{"compound": "Ir2Pd2S5", "space_group": "No. 1", "method": "r²SCAN+rVV10", "net magnetic moment μ [μ_B/atom]": 0.0}
{"compound": "Fe5GeZr", "space_group": "No. 63", "method": "r2SCAN", "net magnetic moment μ [μ_B/atom]": 1.2}
{"compound": "I6Na2Te", "space_group": "No. 162", "method": "r²SCAN+rVV10", "net magnetic moment μ [μ_B/atom]": 0.0}
{"compound": "CrTi2O6", "space_group": "I41md", "method": "r²SCAN+U", "remark": "the magnetic order is undecided", "net magnetic moment μ [μ_B/atom]": 0.2}
{"compound": "AuO6Ru2Y", "space_group": "No. 1", "method": "r2SCAN", "remark": "the magnetic order is undecided", "net magnetic moment μ [μ_B/atom]": 0.0}
{"compound": "LaInSe3", "space_group": "P21/m", "method": "r²SCAN+rVV10", "net magnetic moment μ [μ_B/atom]": 0.0}
{"compound": "H7Mg2Mn", "space_group": "No. 102", "method": "r2SCAN", "net magnetic moment μ [μ_B/atom]": 0.0}
{"compound": "Ag2CuHf", "space_group": "No. 225", "method": "r2SCAN", "net magnetic moment μ [μ_B/atom]": 0.0}